Calculated properties

MgF<sub>2</sub>(110) slab, top Mg atom (originally bonded to 5 F) carrying 2 NH2 (the surface has 2 F fewer), periodic surface cell, 1.58 nm² in area by r²SCAN+rVV10 (remark: a state may be metastable) => atomic charge of Mg from Bader analysis 1.77 e, sum of the Bader charges of the ligands -1.67 e, outward displacement of the Mg atom 0.20 angstrom, shortest magnesium–surface bond length 1.99 angstrom, remaining surface coordination of the Mg atom, ligands excluded 4